- CH3CH(CH3)NCCH2 on the Si-terminated (111) surface of NiSi2: rev-vdW-DF2 (remark: this method missed its lab check) Ead (negative = bound) -2.23 eV, formation energy taking CH4(g), NH3(g) and H2(g) as reference states 3.93 eV
- a-InGaZnO4, O atom (bonded to 3 In and 1 Ga; 2.95 Å from the defect) at interstitial H (charge +1; as a hydroxyl; nearest metals Ga at 2.5 Å, Zn at 2.5 Å, Zn at 2.7 Å, Ga at 2.8 Å and Ga at 3.0 Å): r2SCAN (remark: such values missed their lab check; a learned potential made the glass; includes a lasting rearrangement of the glass) ¹⁷O quadrupole coupling constant (C_Q) -2.25 MHz, quadrupolar asymmetry 0.49
- RuO4 precursor or reactant on an unpassivated monoclinic ZrO2(-111) surface, molecularly adsorbed at 0.75 per nm²: ωB97M-V//r²SCAN+rVV10 (remark: not checked against measurements) energy of adsorption, negative when adsorption is favorable -1.04 eV
- an extra Zn atom in amorphous Si4O5N2, charge 0, mean over cells' lowest sites: r2SCAN (remark: this method missed its lab check; a learned potential made the glass) minimum interatomic distance to Zn 2.61 Å